Calculated properties

| crystal | symmetry | functional | result |
|---|---|---|---|
| YFeAl2 | Cmcm | DFT (r2SCAN) | E_form -0.33 eV/atom |
| Fe2VBr8 | C2/m | r2SCAN+U+rVV10 | Fe-site Vzz -2.22 ×10²¹ V/m²; EFG asymmetry (Fe) 0.09; V-site Vzz 1.38 ×10²¹ V/m²; EFG asymmetry (V) 0.08; magnitude of e²qQ/h at the V site 1.73 MHz; frequency of the uppermost V NQR line 0.371 MHz |
| Cs4Na2BiP | P-6m2 | hybrid DFT (HSE06) | computed bandgap energy 0.72 eV |
| LiZrPdAl | F-43m | hybrid DFT (HSE06) | computed bandgap energy 1.08 eV |
| LaSc2Cu | P4/mmm | DFT (r2SCAN) | ħω_p 4.27 eV; r.m.s. Fermi speed 3.72 ×10⁵ m/s; ρλ 10.7 ×10⁻¹⁶ Ω m²; ħω_p,min 2.88 eV; maximum plasma energy ħω_p 4.82 eV; product of resistivity and electron mean free path along the most favourable axis 8.66 ×10⁻¹⁶ Ω m² |
| Ba4SnP4 | P42/nmc | r2SCAN+rVV10 | bulk-to-shear modulus ratio 2.15; speed of sound (longitudinal) 3.97 km/s; speed of sound (transverse waves) 2.13 km/s; mean acoustic wave velocity 2.37 km/s; Debye characteristic temperature 221 K; theoretical minimum κL 0.45 W m-1 K-1 |
| CoNiAl2 | P4/mmm | DFT (r2SCAN) | mean atoms-in-molecules (AIM) charge on Co -1.96 e; mean atoms-in-molecules (AIM) charge on Ni -1.90 e; mean atoms-in-molecules (AIM) charge on Al 1.93 e |
| C10H16Ag2I4N4 | P-1 | r2SCAN+rVV10 | effective mass of holes at 19° to the ac-plane normal 1.2 m₀; hole effective mass mh* at 19° from [100] 7.1 m₀ |
| PdPtB | P2/m | DFT (r2SCAN) | palladium 4d density of states at the Fermi energy per eV per palladium atom 0.16; platinum 5d density of states at the Fermi energy per eV per platinum atom 0.19; boron 2p density of states at the Fermi energy per eV per boron atom 0.19 |
| Pt2HfSi | Cmcm | DFT (r2SCAN) | C11 330 GPa; C12 166 GPa; C13 170 GPa; C22 327 GPa; C23 130 GPa; C33 431 GPa |
| ordered Ta0.8Nb0.2W | P4/mmm | DFT (r2SCAN) | reflectivity (450 nm) 50 %; reflectivity (550 nm) 48 %; reflectivity (633 nm) 55 %; reflectivity (650 nm) 57 % |
| C4H12CoN2O6S2 | P21/c | r2SCAN+rVV10 | bulk-to-shear modulus ratio 1.71; speed of sound (longitudinal) 4.36 km/s; speed of sound (transverse waves) 2.50 km/s; mean acoustic wave velocity 2.78 km/s; Debye characteristic temperature 401 K; theoretical minimum κL 1.2 W m-1 K-1 |